Task: estimate the r2SCAN+U result for molybdenum(IV) oxide (MoO2) [Fm-3m, cubic].
Answer: ΔH_f -2.08 eV/atom
Measurements on MoO2 (P21/c) find a formation enthalpy of -588.9 kJ/mol (298 K).